Within r2SCAN meta-GGA, CdGeAs2 in P-4m2 is found to have a V/N of 25.4 Å^3/atom.